First-principles data

With HSE06 on r2SCAN geometries, we obtain for an O atom (neighbours Zn at 1.87 Å (which has 4 O), Zn at 1.93 Å (4 O), In at 2.09 Å (6 O); 2.57 Å from the defect) at interstitial H (charge 0; as H on metal; nearest metals Zn at 1.7 Å, Zn at 1.9 Å, In at 2.7 Å, Ga at 2.9 Å and Ga at 3.1 Å) in amorphous InGaZnO4 (cooled at 270 K/ps) (remark: a learned potential made the glass; the structure isn't a minimum in HSE06; this form is never the stable one in HSE06) a l = 0 component of the spin population in the atom's PAW augmentation sphere of 0.003 electrons and a spin-up minus spin-down p occupancy of the atom's PAW sphere of 0.106 electrons.

Calculations on the gas-phase abstraction pathway from WOCl$_{4}$ + CH$_{3}$ to WOCl$_{3}$ + CH$_{3}$Cl with ωB97M-V//ωB97X-D3(BJ) (remark: this method missed its lab check on activation energies; strong spin-orbit coupling is left out) yield an enthalpy of the doublet transition state relative to the separated reactants at 298 K of 11.9 kJ mol⁻¹.

With transition-state theory on optB88-vdW//r2SCAN+rVV10, we obtain for MoCl5 adsorbed on a full inhibitor layer of (dimethylamino)trimethylsilane (bound by SiMe3(NMe2) + H* → SiC3H9* + C2H7N; 3.0 per nm²), less one molecule per cell, on monoclinic ZrO$_{2}$($\bar{1}$11), hydroxylated (4.5 bridging OH per nm²) (supercell area 1.33 nm², p$_{gas}$ = 10 Pa) (remark: not checked against measurements; with estimated vibrations) a log10 of the fractional coverage of physisorbed or chemisorbed intact molecules in equilibrium with the gas at 400 °C, not counting reactions of -0.2.

With r2SCAN+rVV10, we obtain for wurtzite-type AlN with scandium substituted on 16.7% of the cation sites ((0001)-oriented film at +3% biaxial strain, single Al$_{40}$Sc$_{8}$N$_{48}$ special quasirandom structure) (remark: not checked against measurements) a static dielectric constant perpendicular to c at fixed strain of 9.13 and a low-frequency dielectric constant for E ∥ c, clamped cell of 12.54.

Calculations on an isolated Ne⁰–Fe⁰ atom pair (most stable electronic state found, plus sign indicates excess positive charge on the Fe side) with scalar-relativistic r2SCAN yield an electric dipole moment μ(r = 2.8 Å) of -0.61 D.

Calculations on the reaction Hf(NEtMe)4 → Hf(NEtMe)3* + NEtMe* (dissociative adsorption) on bare (0001) surface of α-Al$_{2}$O$_{3}$ (in-plane supercell area 1.37 nm²) with ωB97M-V//r2SCAN+rVV10 (remark: not checked against measurements) yield an E$_{ads}$ before reaction (negative = bound) of -6.58 eV, an overall reaction energy, from the separated reactants to the product of -6.07 eV and a reaction energy at the most stable site found, from separated reactants to product of -6.46 eV.

With r2SCAN+rVV10, we obtain for the reaction O-H* + SiMe(NMe2)3 → O-SiMe(NMe2)2* + HNMe2 (SiMe(NMe2)3 = tris(dimethylamino)(methyl)silane) on amorphous HfO2 with 6.7 OH per nm² (1.19 nm² cell) (remark: not checked against measurements; one patch of a glass that a learned potential made) a reaction energy from the separated reactants to the adsorbed products of -1.63 eV, an energy of the separated products relative to the separated reactants of -1.08 eV, an overall reaction energy, separated reactants to separated products (annealed surface) of -1.21 eV and an E$_{des}$ of the gaseous product of 0.55 eV.

Calculations on w-AlN:(Mg,O) with Mg substituting 8.33% of cations and O substituting 8.33% of anions (cell and ions relaxed to zero stress, one Al$_{44}$Mg$_{4}$N$_{44}$O$_{4}$ SQS cell, single ferroelectric domain) with r2SCAN+rVV10 (remark: this method missed its lab check) yield a d$_{33}$ of 6.2 pm/V, a d$_{31}$ of -2.5 pm/V, a d$_{15}$ of -2.9 pm/V and an effective piezoelectric coefficient d33,f of a clamped film along c of 4.60 pm/V.